Simulation summary

Task: estimate the r²SCAN result for corundum-type In2O3 (space group R-3c, no. 167).
Answer: mean Bader charge (In) 1.95 e and mean Bader charge (O) -1.30 e

Q: What does r²SCAN give for As2 Be2 Ca1 (space group P-3m1, no. 164)?
A: The electron density of states mass is 2.5 m_e, the effective density of conduction states at 300 K is 9.8e+19 per cm³, the distance to the next conduction band is 0.88 eV, the hole mass is 0.31 m_e, the hole density of states mass is 0.59 m_e and the effective density of valence states at 300 K is 1.1e+19 per cm³.

Task: estimate the r2SCAN+U result for B4 La1 Mo3 O12 (space group R32, no. 155).
Answer: bulk over shear modulus 3.76, longitudinal sound speed 6.81 km/s, transverse sound speed 3.02 km/s, mean sound speed 3.41 km/s, Debye temperature 452 K and minimum lattice thermal conductivity 1.4 W/(m K)

Q: What does r²SCAN give for Ba1 Nb7 O9 (space group P4/mmm, no. 123)?
A: The interband ε2 (3 eV) is 11 and the interband ε2 (5 eV) is 6.2.

Task: estimate the r2SCAN+rVV10 result for Bi4 Ca3 (space group Cmcm, no. 63).
Answer: electrons per atom (filled shells, Bi 6s) 1.9, band centre from the Fermi level (filled shells, Bi 6s) -10.82 eV, electrons per atom (filled shells, Bi 6p) 4.0 and band centre from the Fermi level (filled shells, Bi 6p) -2.36 eV

Task: estimate the r²SCAN result for K4UO2(PO4)2 (space group P42/nmc).
Answer: distance to the next valence band 0.00 eV

Q: What does r²SCAN give for B1 Ba2 Pd6 Sb1 (space group R-3m, no. 166)?
A: The mean Bader basin volume (Ba) is 25.0 Å³, the mean Bader basin volume (Pd) is 20.6 Å³, the mean Bader basin volume (B) is 6.9 Å³ and the mean Bader basin volume (Sb) is 25.7 Å³.

Task: estimate the HSE result for Al1 O6 Sc3 (space group R-3, no. 148).
Answer: computed least direct gap 6.34 eV and computed band gap with spin-orbit coupling 6.29 eV